DFT results

harmonic transition-state theory on RPBE//rev-vdW-DF2 predicts that adsorbed HCOOH → adsorbed CHOH + adsorbed O on Ru(10-15) bearing 1.2 adsorbed chd per nm² (1.69 nm² cell, chd: 1,3-cyclohexadiene) (remark: any barrier to entering the layer is left out) has a log10 of the reaction probability per collision from the gas (300 °C, if the layer doesn't block it) of -7.7.

harmonic transition-state theory on optB88-vdW//rev-vdW-DF2 predicts that the reaction Ir(EtCp)(chd)* → Ir(cyclo[CH2CHCHCHCHCH])(EtCp)* + H* on Ir(211) precovered with 7.7 O per nm² (1.82 nm² cell, chd: 1,3-cyclohexadiene) (remark: the same calculation in rev-vdW-DF2 missed its lab check on clean surfaces' barriers; a lower path may have been missed; may be too fast, as any rise to the separated fragments isn't counted) has a log10 of the reaction probability per collision from the gas (300 °C, if the layer doesn't block it) of 0.0.

harmonic transition-state theory on optB88-vdW//rev-vdW-DF2 gives HCOOH(ads) → COOH(ads) + H(ads) on Mo(110) at a (CH3)3CN precoverage of 2.9 nm⁻² (1.75 nm² cell) (remark: the same calculation in rev-vdW-DF2 missed its lab check on clean surfaces' barriers; any barrier to entering the layer is left out) a log10 of the reaction probability per collision from the gas (300 °C, if the layer doesn't block it) of 0.0.

harmonic transition-state theory on optB88-vdW//rev-vdW-DF2 predicts that the reaction RhH(PF3)4* → Rh(PF3)4* + H* on Rh(111) precovered with 5.7 CO per nm² (1.57 nm² cell) (remark: the same calculation in rev-vdW-DF2 missed its lab check on clean surfaces' barriers; any barrier to entering the layer is left out; may be too fast, as any rise to the separated fragments isn't counted) has a log10 of the reaction probability per collision from the gas (300 °C, if the layer doesn't block it) of 0.0.

harmonic transition-state theory on rev-vdW-DF2 predicts that decomposition of adsorbed cyclic CH2CHCHCH2CHCHCHCH into adsorbed cyclic CCH2CHCHCHCHCH2CH plus adsorbed H on θ-CuAl2(101) with Al/Cu termination (remark: this method missed its lab check on barriers) has a log10 of the reaction probability per collision from the gas (300 °C) of -4.8.

harmonic transition-state theory on optB88-vdW//rev-vdW-DF2 gives the reaction Ni(EtCp)2* → Ni(EtCp)* + (EtCp)* on Ni/Si-terminated NiSi(111) precovered with 2.6 N(CH3)2 per nm² (1.54 nm² cell) (remark: the same calculation in rev-vdW-DF2 missed its lab check on clean surfaces' barriers; a lower path may have been missed; any barrier to entering the layer is left out; only an estimate, as no saddle converged; may be too fast, as any rise to the separated fragments isn't counted) a log10 of the reaction probability per collision from the gas (300 °C, if the layer doesn't block it) of -4.7.

harmonic transition-state theory on optB88-vdW//rev-vdW-DF2 gives the elementary step CoCl2* → CoCl* + Cl* on CoAl(110) (Al/Co termination, Co precoverage 17.6 nm⁻²) (0.91 nm² cell) (remark: the same calculation in rev-vdW-DF2 missed its lab check on clean surfaces' barriers; the barrier may be too high, as the path starts above the reactants' lowest state) a log10 of the reaction probability per collision from the gas (300 °C) of 0.0.

harmonic transition-state theory on RPBE//rev-vdW-DF2 gives the decomposition of AlCl3* to AlCl2* + Cl* over aluminum-terminated RuAl(100) with preadsorbed fluorine (13.0 atoms/nm²) (1.07 nm² cell) (remark: the barrier may be too high, as the path starts above the reactants' lowest state; the saddle has no imaginary mode on a rigid slab; the surface itself rearranges; the layer rearranges into a higher form than its reference, and a lower one may exist; any barrier to entering the layer is left out; may be too fast, as any rise to the separated fragments isn't counted) a log10 of the reaction probability per collision from the gas (300 °C, if the layer doesn't block it) of -9.1.

harmonic transition-state theory on optB88-vdW//rev-vdW-DF2 gives the reaction AlH3(N(CH3)3)* → AlH3* + N(CH3)3* on Al/Ir-terminated IrAl(110) precovered with 2.9 PF3 per nm² (1.02 nm² cell) (remark: the same calculation in rev-vdW-DF2 missed its lab check on clean surfaces' barriers; only an estimate, as no saddle converged; may be too fast, as any rise to the separated fragments isn't counted) a log10 of the reaction probability per collision from the gas (300 °C, if the layer doesn't block it) of 0.0.

harmonic transition-state theory on optB88-vdW//rev-vdW-DF2 gives the reaction SiHCl3* → SiHCl2* + Cl* on Si-terminated tetragonal MoSi2(112) precovered with 14.5 F per nm² (1.24 nm² cell) (remark: the same calculation in rev-vdW-DF2 missed its lab check on clean surfaces' barriers; the layer has a lower arrangement that the search missed; the surface itself rearranges; the layer rearranges into a higher form than its reference, and a lower one may exist; may include a further rebuilding of the surface) a log10 of the reaction probability per collision from the gas (300 °C, if the layer doesn't block it) of -27.0.

harmonic transition-state theory on r²SCAN+rVV10//rev-vdW-DF2 predicts that the reaction SiH2I2* → SiH2I* + I* on Si-terminated CoSi2(111) precovered with 5.4 Co per nm² (1.12 nm² cell) (remark: the same calculation in rev-vdW-DF2 missed its lab check on clean surfaces' barriers; the saddle has no imaginary mode on a rigid slab; may include the slab's own magnetism; the barrier may be too low, as DFT didn't follow the whole path; an earlier saddle may be higher) has a log10 of the reaction probability per collision from the gas (300 °C) of 0.0.

harmonic transition-state theory on r²SCAN+rVV10//rev-vdW-DF2 predicts that the reaction NiCp(NO)* → Ni(NO)* + (Cp)* on Ni-terminated δ-Ni2Si(100) (axes b < a < c) precovered with 22.9 Ni per nm² (1.05 nm² cell) (remark: the same calculation in rev-vdW-DF2 missed its lab check on clean surfaces' barriers; the saddle has no imaginary mode on a rigid slab; may include the slab's own magnetism; may be too fast, as any rise to the separated fragments isn't counted) has a log10 of the reaction probability per collision from the gas (300 °C) of 0.0.